Computed values

| formula | space group | system | theory | photodiode quantum efficiency (QE) at 580 nm [%] | η × f_3dB [GHz] |
|---|---|---|---|---|---|
| Rb2Sn2O3 | No. 166 | wavelength: 580, thickness: 600, diameter: 10, bias: 0.5, gap: G0W0, bands: semilocal | a photodiode's simulation (drift-diffusion, with G0W0's gap and AMSET on r²SCAN's bands) | 0.00 | 0.00 |